compound & space group & system & experimental value & method & remark & result \\
\hline
monoclinic Bi4S3Te3 & Cm & +1.5% biaxial strain parallel to (0001) & - & r2SCAN+D3(BJ) & - & atomic volume 30.6 Å3/atom \\
trigonal Zr3S2Se2Te2 & P-3m1 & (0001) plane strained biaxially by +2%, remaining dimensions unchanged & - & HSEsol & - & calculated band-gap energy 0.33 eV \\
trigonal Sn2VS3Te3 & P3m1 & - & - & rev-vdW-DF2 & - & enthalpy of formation -0.35 eV/atom \\
trigonal Hg3Zn3SSe5 & P3m1 & - & - & Stillinger-Weber (force field) & - & elastic stiffness constant C44 19.50 GPa; Hill-averaged Poisson ratio 0.327; vL (polycrystal) 3.709 km s⁻¹; isotropic aggregate VS 1.879 km s⁻¹; elastic-constant Debye temperature TD 215.0 K \\
IrNi3Pt6Al2 & P3m1 & - & - & AM05 & - & calculated band-gap energy 0.00 eV \\
face-centered tetragonal indium & - & +3% strain along [001], no Poisson relaxation & unstrained In (I4/mmm): refractive index 0.65 (at 420 nm, 298 K) & r2SCAN & - & reflectance at 589 nm 88.60 %; n at 589 nm 1.133; extinction coefficient k at 589 nm 5.933; n at 193 nm 0.130; extinction coefficient k at 193 nm 1.801 \\
Rb2FeF5 & P4/mmm & +3% uniaxial strain along [001], other dimensions held & - & HSE06 & doubtful: two programs disagree under PBEsol & calculated band-gap energy 4.70 eV \\
Ta2Nb2CN3 & Cm & - & - & r2SCAN & - & atomic volume 10.8 Å3/atom \\
tetragonal Cu2CoTiSe4 & I-42m & - & - & r2SCAN & - & atomic volume 21.6 Å3/atom \\
Hf3Ta2VN6 & P3m1 & - & - & PBEsol & doubtful & atomic volume 10.5 Å3/atom \\
orthorhombic TiMnIrPt & Pmmm & constrained to the TiMnCoPt lattice & - & PBEsol+DMFT & - & calculated band-gap energy 0.00 eV \\
monoclinic B2S2O9 & C2 & +1.5% biaxial strain parallel to (001) & - & HSE06+D3 & - & electron band mass 0.60 m_e \\
orthorhombic PtFeCo6 & Cmmm & - & - & r2SCAN & - & vL (polycrystal) 5.402 km s⁻¹; isotropic aggregate VS 2.745 km s⁻¹; elastic-constant Debye temperature TD 403.8 K \\
Ba2SrO3 & Immm & Imm2 order & - & rigid-ion Morse (force field) & - & atomic volume 19.5 Å3/atom \\
Pb3SiC & Ima2 & - & - & PBEsol & - & enthalpy of formation 0.51 eV/atom \\
monoclinic Nb3VAs4Te4 & C2 & - & - & r2SCAN & - & near-Fermi-level density of states (DOS, window half-width ≈ 0.4 eV) 0.455 states/eV per atom; spin polarisation near the Fermi level 27.00 %; maximum site-projected spin moment 2.043 μB \\